First-principles data

crystal	symmetry	functional	calculated band gap [eV]
Re₂La₃O₉	P1̄	r2SCAN+rVV10	0.41